hybrid DFT (HSE06) gives a neutral La vacancy (next to 3 N and 3 O) in La6CN2O3 (space group C2/m) (36-atom cell, from the pure elements) (remark: doubtful: it includes the strain energy of another functional's geometry) an E_form of 2.61 eV.

SCAN+rVV10 gives a neutral vacant bismuth site in Bi2TiZr6 (space group P31m) (27 atoms per supercell, pure elements as reference) (remark: doubtful: it includes the strain energy of another functional's geometry) an E_form of 3.73 eV.